First-principles data

HgCu2SiSe2S2 in Fmm2 by PBEsol+SOC (remark: doubtful: it includes the strain energy of another functional's geometry) -> E_mix (ref. Cu2HgSiS4 and Cu2HgSiSe4, both I-42m) 7.069 meV atom⁻¹